{"formula": "La2O2Se", "sg": "P-3m1, trigonal", "xc": "r²SCAN+rVV10", "theoretical direct gap Eg^dir [eV]": 2.86}
{"formula": "Al3B8", "sg": "Immm, orthorhombic", "xc": "r2SCAN", "magnetic moment [Bohr magnetons per atom]": 0.00}
{"formula": "LiCdBi", "sg": "P63mc, hexagonal", "xc": "r²SCAN+D4", "ΔEf [eV/atom]": -0.29}
{"formula": "wurtzite CuH", "case": "(21-30) face", "xc": "r2SCAN", "ionization energy [eV]": 4.44}
{"formula": "MoMnC", "sg": "Fdd2, orthorhombic", "xc": "PBEsol", "volume [A^3/atom]": 10.9}
{"formula": "Co4CuC4", "sg": "P-3m1, trigonal", "xc": "r2SCAN", "largest atomic magnetic moment [Bohr magnetons]": 1.95, "abs(P(EF)) [%]": 54}
{"formula": "Mo4TcO14", "sg": "P3m1, trigonal", "xc": "r²SCAN+U", "ΔEf [eV/atom]": -1.83}
{"formula": "Ba2NiGe2P5", "sg": "P4/nmm, tetragonal", "xc": "r2SCAN", "ρ [g/cm³]": 4.77, "decomposition energy (negative if stable) [meV per atom]": 367, "E_coh [eV/atom]": 3.70, "Fermi-level density of states [per eV per atom]": 0.50}
{"formula": "HoTi2Al", "sg": "Cmmm, orthorhombic", "xc": "r2SCAN", "volume [A^3/atom]": 20.6}
{"formula": "Mn2CdSn", "sg": "I4/mmm", "xc": "r²SCAN+rVV10", "magnetic moment [Bohr magnetons per atom]": 0.00}
{"formula": "ZnTe2O3F4", "sg": "Pmn21, orthorhombic", "xc": "HSE06+D3", "theoretical direct gap Eg^dir [eV]": 5.03, "ρ [g/cm³]": 5.45, "decomposition energy (negative if stable) [meV per atom]": 72}
{"formula": "LiZn2ScS4", "sg": "Pmn21, orthorhombic", "xc": "derived from r²SCAN+rVV10 and from the RPA on formation and cohesion (on r²SCAN's orbitals)", "RPA heat of formation per unit volume [kJ/cm³]": 10.68}